Within DD-PBE0 on HSE06 geometries, Hf on In's site next to a vacancy of In in bixbyite In2O3 (Ia-3) (charge -1, spin 1/2, on the In site with 6 O at a mean 2.18 Å and the In site with 6 O at a mean 2.19 Å, about C1 symmetry, nucleus: In with 6 O at 2.06 to 2.30 Å, 2.3 Å from the atom with the most spin) (remark: this charge is never the stable one; the isotropic part lacks core polarization) is found to have an isotropic part of the ¹¹⁵In hyperfine interaction of -141 MHz and a ¹¹⁵In anisotropic HF coupling A_aniso (A∥ = A_iso + 2A_aniso) of -1.92 MHz.